Calculated properties

According to HSE06, the (001) surface of K2VBr6 in C2/m (17.8 Å film) has a mean distance to the nearest neighbour of 2.674 Å, a distance between the film's outermost nuclei of 15.59 Å and a shortest distance between two atoms of 2.391 Å. According to r2SCAN, the (0 0 1) face of orthorhombic Ti₆CO₂ in Pnnm, No. 58 (8.9 Å film) has a mean distance to the nearest neighbour of 2.029 Å, a distance between the film's outermost nuclei of 7.340 Å and a shortest distance between two atoms of 1.949 Å.